Computed values

CdSbBr [P21/m] was studied in rVV10, where its mean distance from the Br site to its 2 nearest neighbours equals 2.821 Å.